Simulation summary

slab model of the orthorhombic Pca21 HfO₂ (111) surface (free-standing, 6 cation layers), polar direction c, 1×2 lateral cell, positive face capped with 2 OH⁻ and negative face with 2 H⁺, 2 Al atoms on the Hf sublattice and 1 vacant O site per 90 Å² cell, dopants confined to the outermost cation layer of the negative-polarity face
functional: PBEsol on r2SCAN+rVV10 geometries
remark: the same calculation in r2SCAN+rVV10 missed its lab check; includes a lasting rearrangement of the host
ΔE_seg vs. mid-slab site (< 0 if segregation is favored): -1.023 eV per Al

bare α-Al2O3(0001), reaction AlCl3(CH3CN)* + CH3CN(g) → AlCl3(CH3CN)2* at a top Al atom (originally bonded to 3 O), 1.37 nm² cell
functional: r2SCAN+rVV10
remark: not checked against measurements; a state may be metastable; crowded by its periodic images
ΔE_uptake of the ligand: -0.69 eV